First-principles data

## the transition state of the gas-phase protolysis ZrCl4 + HI → ZrCl3I + HCl, singlet path
ωB97X-D3(BJ) results
imaginary frequency ν‡ (absolute value): 455 cm⁻¹
sum of Hirshfeld charges on the atoms of the first reactant: -0.05 e

## gaseous NbO2Br, name: bromodioxoniobium
PBE0-D3(BJ)//ωB97X-D3(BJ) results
remark: not checked against measurements
vertical IP: 10.82 eV
adiabatic ionization potential: 10.48 eV
electron affinity at the fixed neutral geometry: 2.29 eV
adiabatic electron affinity: 2.46 eV
VDE of the anion: 2.64 eV

## 4H-SiC (P63mc) with Ge on 1.56% of the Si sites (7.6×10²⁰ cm⁻³), periodic array of neutral dopants, site beside 4 C (hexagonal), at the undoped r2SCAN lattice, site symmetry 3m, no spin-orbit coupling
r2SCAN results
remark: not checked against measurements; another form is close in energy, and other methods may prefer it
ratio of doped to pristine conduction band velocity where EF would lie with one electron per dopant, corrected for the array's zone folding: 1
unfolded conduction-band spectral weight at the Fermi level expected for one electron per dopant: 99 %
Ge character of the CB (at EF for 1 e⁻ per dopant): 1.2 %
host CB weight on the substitution site before doping (at EF for one electron per dopant): 1.2 %

## carbon in Fd-3m, No. 227, substitutional lithium atom, charge +1, 2 unpaired electrons, Li relaxed off the site, no free-carrier scattering, 1e20 defects/cm³
HSE06 (partly with r²SCAN force constants) + T-matrix and Boltzmann transport results
remark: the same calculation in r2SCAN missed its lab check on dopants that give free carriers; leaves out scattering by the defect's spin or reorientation; from a small supercell, whose images affect the defect strongly; rough, as a distortion around the defect is nearly unstable
mean inverse phonon lifetime at 4 THz from the defect mass difference alone: 0.0070 ns⁻¹
mean inverse phonon lifetime at 6 THz from the defect mass difference alone: 0.036 ns⁻¹
mean inverse phonon lifetime at 8 THz from the defect mass difference alone: 0.12 ns⁻¹
mean inverse phonon lifetime at 12 THz from the defect mass difference alone: 0.63 ns⁻¹
mean inverse phonon lifetime at 16 THz from the defect mass difference alone: 2.6 ns⁻¹
mean inverse phonon lifetime at 24 THz from the defect mass difference alone: 13 ns⁻¹

## the second intermediate in the aqueous cleavage of the Si-Si bond of SiH3-SiH3 (a cluster model of silicon) by water (helped by NH3), 3 further explicit waters, etchant at 1 mol/L, associative path; at this point: with the bond broken and a new group on the center
ωB97M-V/SMD//B3LYP-D4 results
IAO-derived charge of the silicon center: 1.01 e
charge of the departing Si atom in the intrinsic atomic orbital basis: -0.23 e
Wiberg bond order of the new Si–O bond: 0.74

## 4H-SiC in P63mc, B on C's site next to interstitial H, in its lowest form at each charge
HSE06 results
remark: the pair may not be bound; its two charges lie on unlike sites or axes; not checked against measurements
trap level Et − Ev (0/2-): 2.86 eV
linear pressure coefficient of ε(0/-2) − E_VBM: 6 meV/GPa
d(EC − ET)/dp, 0/-2 level: -4 meV/GPa

## bare Ru(0001), C atom (in C10H24N3W; bonded to 3 H and C; one of 6 alike) of reacted W(NtBu)2(NMe2)2 (split into C10H24N3W (on Ru) and C2H6N (on Ru)), coverage 0.63 per nm²
RPBE ΔSCF on r²SCAN+rVV10 geometries results
remark: not checked against measurements; other products may be lower; a charge-transfer final state, so the main line may lie higher
core-level C 1s binding-energy shift (relative to C bonded to 3 H and C in gaseous W(NtBu)2(NMe2)2, after adding the adsorbate-free surface's work function): 0.13 eV

## bare β-Si3N4(0001), C atom (in C2H5S; bonded to 3 H and C) of reacted EtSH (split into C2H5S (on N and Si) and H (on Si)), coverage 0.67 per nm²
HSE06 ΔSCF on r²SCAN+rVV10 geometries results
remark: not checked against measurements; the surface is metastable, as it has a lower form; other products may be lower
C 1s core-level shift (CLS) with respect to carbon bonded to 3 H and one C in the free ethanethiol molecule: -0.12 eV

## zinc-blende InSb in F-43m, Cu on In's site
r²SCAN+rVV10 results
remark: the spin is unsure
unpaired-spin count for q = -1: 1
unpaired-spin count for q = -2: 0.0
Cu local moment for q = -1 (PAW sphere): 0.07 Bohr magnetons

## low-density amorphous InGaZnO4 (4.75 g/cm³), Ga atom (bonded to 4 O at 1.77 to 1.91 Å), defect-free, quenched sample 4
HSE06 on r²SCAN geometries results
remark: such values missed their lab check; a learned potential made the glass
⁷¹Ga QCC (C_Q): -26.3 MHz

## O-site vacancy in 1:5 In:Ga amorphous oxide (cation atomic ratio), 180-atom sample no. 2
DD-PBE0 + transition-state theory with r²SCAN prefactors results
remark: a learned potential made the glass; not checked against measurements
log D (base 10, D in cm²/s) for the +2 charge state at 100 °C: -22.1
log D (base 10, D in cm²/s) for the +2 charge state at 200 °C: -17.9
log D (base 10, D in cm²/s) for the +2 charge state at 300 °C: -15.2
log D (base 10, D in cm²/s) for the +2 charge state at 400 °C: -13.3

## wurtzite aluminum nitride in P63mc, No. 186, nickel substitutional on aluminum, net spin 2 μB at charge +1 and 3 μB at charge 0
HISS results
remark: this method missed its lab check
trap level Et − Ev (+/0): 0.41 eV
trap depth Ec − Et (+/0): 6.21 eV